DFT results

Crystal, Space group, Case, Functional, Remark, Principal ⁸⁹Y hyperfine value (smallest in size) [MHz], Principal ⁸⁹Y hyperfine value (middle in size) [MHz], Principal ⁸⁹Y hyperfine value (largest in size) [MHz]
cubic Y2O3, Ia-3, "Al on Y's site next to N on O's site, charge +2, spin 1/2, on the Y site with 6 O at a mean 2.28 Å, about C1 symmetry, nucleus: Y with 6 O at 2.19 to 2.54 Å, 3.47 Å from the atom with the most spin", HSE06 hybrid DFT, the isotropic part lacks core polarization, -3.79, -3.80, -6.00